Computed values

With PET-OMat-S (machine-learned potential), we obtain for KCrO2 (potassium chromite) in C2/m, no. 12 ((100) biaxial strain, ε∥ = +2%, ε⊥ = 0) an energy difference ΔE with respect to the unstrained lattice of 7.733 meV/atom and a mean in-plane stress σ∥ (positive = tensile) of 4.663 GPa.
With DFT (PBEsol), we obtain for ordered W0.5Mo0.5O3 in P21, no. 4 ((001) biaxial strain, ε∥ = +2%, ε⊥ = 0) an energy difference ΔE with respect to the unstrained lattice of 4.165 meV/atom and a mean in-plane stress σ∥ (positive = tensile) of 3.384 GPa.
With DFT (PBE), we obtain for Pb3ZrTi2O9 in Pmm2, no. 25 ((001) biaxial strain, ε∥ = +2%, ε⊥ = 0) an energy difference ΔE with respect to the unstrained lattice of 8.010 meV/atom and a mean in-plane stress σ∥ (positive = tensile) of 4.624 GPa.
Calculations on Sr2PdO3 in Immm (-1.5% biaxial strain in the (100) plane) with MACE-MPA-0 (machine-learned potential) yield an energy difference ΔE with respect to the unstrained lattice of 5.631 meV/atom and a mean in-plane stress σ∥ (positive = tensile) of -3.924 GPa.
Calculations on YSc4GaN6 in Cmmm, no. 65 (+0.8% isotropic strain within the (010) plane) with r2SCAN meta-GGA yield an energy difference ΔE with respect to the unstrained lattice of 1.795 meV/atom and a mean in-plane stress σ∥ (positive = tensile) of 3.000 GPa.
Calculations on cubic SrTiO3 in Pm-3m (+4.5% biaxial strain in the (001) plane, other dimensions held) with DFT (PBEsol) yield an energy difference ΔE with respect to the unstrained lattice of 56.83 meV/atom and a mean in-plane stress σ∥ (positive = tensile) of 15.56 GPa.
Calculations on Pt3PdGeSi3 in Pm (-1.5% biaxial strain in the (100) plane) with SevenNet-0 (machine-learned potential) yield an energy difference ΔE with respect to the unstrained lattice of 3.049 meV/atom and a mean in-plane stress σ∥ (positive = tensile) of -2.050 GPa.
With DFT (PBEsol), we obtain for SnGe3Si8 in P3m1, no. 156 (-1.2% isotropic strain within the (0001) plane) an energy difference ΔE with respect to the unstrained lattice of 3.799 meV/atom and a mean in-plane stress σ∥ (positive = tensile) of -2.361 GPa.
Calculations on ordered Sn0.5Ge0.1Si0.4 in R3m, no. 160 (-2% isotropic strain within the (11-20) plane) with PET-MAD-S 1.6 (machine-learned potential) yield an energy difference ΔE with respect to the unstrained lattice of 7.807 meV/atom and a mean in-plane stress σ∥ (positive = tensile) of -2.287 GPa.
Calculations on rhombohedral elemental antimony (+2% isotropic strain within the (0001) plane) with r2SCAN meta-GGA yield an energy difference ΔE with respect to the unstrained lattice of 7.280 meV/atom and a mean in-plane stress σ∥ (positive = tensile) of 1.860 GPa.
With SevenNet-0+D3(BJ) (machine-learned potential), we obtain for ordered MoSe1.75Te0.25 in Pm, no. 6 (+4.5% isotropic strain within the (001) plane) an energy difference ΔE with respect to the unstrained lattice of 47.82 meV/atom and a mean in-plane stress σ∥ (positive = tensile) of 7.838 GPa.
With EAM (force field), we obtain for D0a TaNi3 (uniaxial strain ∥ [001]: +0.5%) an energy difference ΔE with respect to the unstrained lattice of 0.177 meV/atom and a uniaxial tensile stress (negative in compression) of 0.943 GPa.